TiNiZnIn (space group F-43m) by DFT-PBEsol -> electronic DOS in a window of about ±0.4 eV centered on the Fermi energy 0.555 states/eV per atom
MgCu<sub>2</sub>SnSe<sub>4</sub> (space group P-42m) by optPBE-vdW (remark: doubtful: the average over energy may be far from the value at the Fermi level itself, and can even change the other way) -> electronic DOS in a window of about ±0.4 eV centered on the Fermi energy 0.231 states/eV per atom
Au<sub>3</sub>Ag<sub>12</sub>In (space group P4/mmm) by WC -> electronic DOS in a window of about ±0.4 eV centered on the Fermi energy 0.280 states/eV per atom
ZrTiPd<sub>2</sub>Cu<sub>2</sub>Al<sub>2</sub> (space group P-4m2) by HISS -> electronic DOS in a window of about ±0.4 eV centered on the Fermi energy 0.316 states/eV per atom
FeCo<sub>5</sub>Ga<sub>2</sub> (space group I4/mmm) by r²SCAN+rVV10 -> electronic DOS in a window of about ±0.4 eV centered on the Fermi energy 0.603 states/eV per atom, electron spin polarization in an energy window around E<sub>F</sub> -47.22 %, largest local magnetic moment (spin contribution) 3.069 μ_B
BaSi (space group Pnma), neutral Ba vacancy, 32-atom supercell by DFT-r2SCAN -> electronic DOS in a window of about ±0.4 eV centered on the Fermi energy 0.387 states/eV per atom
WPt<sub>9</sub>In<sub>2</sub> (space group P4/mmm), substitutional Zn impurity at the Pt site (site 1 of 4), dopant: Zn, 2.78% by DFT-PBEsol -> electronic DOS in a window of about ±0.4 eV centered on the Fermi energy 0.491 states/eV per atom
Sr<sub>2</sub>Mg<sub>5</sub>Si<sub>3</sub> (space group P4mm), neutral Si-on-Mg antisite defect (8-fold site), 30-atom supercell by TM -> electronic DOS in a window of about ±0.4 eV centered on the Fermi energy 0.298 states/eV per atom
Zr<sub>5</sub>Te<sub>4</sub> (space group I4/m), substitutional vanadium impurity at the Zr site (12-fold site), 1 out of 15 by DFT (LDA) -> electronic DOS in a window of about ±0.4 eV centered on the Fermi energy 0.646 states/eV per atom
WRh<sub>3</sub> (space group P6<sub>3</sub>/mmc), substitutional Au impurity at the W site, 1 out of 6 by DFT-PBEsol -> electronic DOS in a window of about ±0.4 eV centered on the Fermi energy 0.856 states/eV per atom
Zr2Sc16As6P9S3 (space group P-1), middle pair by DFT-PBEsol -> electronic DOS in a window of about ±0.4 eV centered on the Fermi energy 0.261 states/eV per atom, energy of the pair relative to the two isolated defects 0.000 eV
TaSi2 (space group P3212), In substituting for Si, 1 in 18 by TASK -> electronic DOS in a window of about ±0.4 eV centered on the Fermi energy 0.257 states/eV per atom
MgRu<sub>2</sub>Ge<sub>2</sub> (space group P4/mbm), substitutional Fe impurity at the Ru site, 1 out of 12 by DFT-r2SCAN -> electronic DOS in a window of about ±0.4 eV centered on the Fermi energy 0.375 states/eV per atom
Ni<sub>3</sub>AgCu<sub>2</sub>Sn<sub>2</sub> (space group P-4m2), substitutional Au impurity at the Ag site, 1 out of 4 by DFT-HSE06 (remark: doubtful: it relaxed to a cell whose proportions differ from the given one's by over 8%) -> electronic DOS in a window of about ±0.4 eV centered on the Fermi energy 0.348 states/eV per atom
Ti<sub>4</sub>AgAl<sub>5</sub> (space group P4/mmm) by DFT-r2SCAN -> electronic DOS in a window of about ±0.4 eV centered on the Fermi energy 0.660 states/eV per atom
HfTa<sub>2</sub>Si<sub>2</sub> (space group P4/mbm) by DFT-PBEsol -> electronic DOS in a window of about ±0.4 eV centered on the Fermi energy 0.296 states/eV per atom, G<sub>VRH</sub> 129.6 GPa, Hill-averaged Young's modulus 319.9 GPa, single-crystal elastic constant C11 389.5 GPa, single-crystal elastic constant C12 91.80 GPa, single-crystal elastic constant C13 129.6 GPa
CsRbCd<sub>2</sub>Sb<sub>2</sub> (space group P4mm), substitutional Na impurity at the Cd site, 1 out of 8 by DFT-r2SCAN -> electronic DOS in a window of about ±0.4 eV centered on the Fermi energy 0.308 states/eV per atom
Hf<sub>3</sub>Ti<sub>2</sub>S<sub>2</sub>Se<sub>8</sub> (space group C2/m) by rVV10 -> electronic DOS in a window of about ±0.4 eV centered on the Fermi energy 0.255 states/eV per atom
Y<sub>4</sub>AgIn (space group P4/mmm), substitutional Pd impurity at the Ag site, 1 out of 4 by r²SCAN+SOC -> electronic DOS in a window of about ±0.4 eV centered on the Fermi energy 1.119 states/eV per atom
Pt<sub>9</sub>Pd<sub>2</sub>Au (space group P4/mmm), neutral Pd-on-Pt antisite defect (site 1 of 4), 24-atom supercell by DFT-PBEsol -> electronic DOS in a window of about ±0.4 eV centered on the Fermi energy 1.470 states/eV per atom
AgCuSn (space group F-43m), substitutional In impurity at the Ag site, 1 out of 8 by r²SCAN+rVV10 -> electronic DOS in a window of about ±0.4 eV centered on the Fermi energy 0.350 states/eV per atom
CuAl2-type AgIn<sub>2</sub>, substitutional Ga impurity at the Ag site, 1 out of 8 by r²SCAN+rVV10 -> electronic DOS in a window of about ±0.4 eV centered on the Fermi energy 0.342 states/eV per atom
CsCl-type RuAl, substitutional Pd impurity at the Ru site, 1 out of 16 by DFT-HSE06 -> electronic DOS in a window of about ±0.4 eV centered on the Fermi energy 0.511 states/eV per atom
Hf<sub>5</sub>Al<sub>11</sub> (space group P4mm) by OFR2 -> electronic DOS in a window of about ±0.4 eV centered on the Fermi energy 0.374 states/eV per atom
Pd<sub>7</sub>Au<sub>2</sub> (space group P-31m), neutral Pd-on-Au antisite defect, 27-atom supercell by DFT (LDA) -> electronic DOS in a window of about ±0.4 eV centered on the Fermi energy 1.554 states/eV per atom
Sr<sub>2</sub>NiCuAs<sub>2</sub> (space group P-6m2), neutral As vacancy (next to 3 Ni), 24-atom supercell by HSE12s (remark: doubtful) -> electronic DOS in a window of about ±0.4 eV centered on the Fermi energy 0.244 states/eV per atom
Sn<sub>3</sub>Ge<sub>3</sub>Si<sub>2</sub> (space group Pm), substitutional Sb impurity at the Sn site (next to 3 Ge and 1 Sn), 1 out of 12 by SG4 (remark: doubtful) -> electronic DOS in a window of about ±0.4 eV centered on the Fermi energy 0.161 states/eV per atom
Ti2InN (space group R3m), neutral H interstitial, 28-atom cell by DFT-r2SCAN -> electronic DOS in a window of about ±0.4 eV centered on the Fermi energy 0.478 states/eV per atom
CoAlSi (space group P21/m) by HISS -> electronic DOS in a window of about ±0.4 eV centered on the Fermi energy 0.296 states/eV per atom
Sc<sub>4</sub>SnC<sub>2</sub>Se (space group P-6m2) by DFT-HSE06 -> electronic DOS in a window of about ±0.4 eV centered on the Fermi energy 0.182 states/eV per atom
Co4Pd3Pt2Ni4 (space group Cm) by optPBE-vdW -> electronic DOS in a window of about ±0.4 eV centered on the Fermi energy 1.219 states/eV per atom, electron spin polarization in an energy window around E<sub>F</sub> -61.08 %, largest local magnetic moment (spin contribution) 1.842 μ_B
Y4Mn3Re3Ni2Si8 (space group I-42m) by DFT-r2SCAN -> electronic DOS in a window of about ±0.4 eV centered on the Fermi energy 0.517 states/eV per atom, electron spin polarization in an energy window around E<sub>F</sub> -13.39 %, largest local magnetic moment (spin contribution) 3.464 μ_B, Y<sub>2</sub>Mn<sub>3</sub>NiSi<sub>4</sub>–Y<sub>2</sub>Re<sub>3</sub>NiSi<sub>4</sub> mixing energy (P-4m2 endmembers as reference) -20.27 meV/atom